Calculations on tetragonal AuPtRhTi [#119] with r2SCAN yield a Re(ε) at 633 nm of 11 and an imaginary part of the dielectric function at 633 nm of 32. Calculations on orthorhombic AgAlBa2Zn2 [#72] with r2SCAN yield a mean net atomic charge of Ba from Bader analysis of 1.06 e, a mean net atomic charge of Ag from Bader analysis of -0.52 e, a mean net atomic charge of Zn from Bader analysis of -0.95 e and a mean net atomic charge of Al from Bader analysis of 0.29 e. With r2SCAN, we obtain for RbTlPtF6 [P312] an energy spacing of the two uppermost valence bands of 0.36 eV. Calculations on cubic Co3Ni [#221] with r2SCAN yield a net magnetic moment μ of 1.57 μB/atom.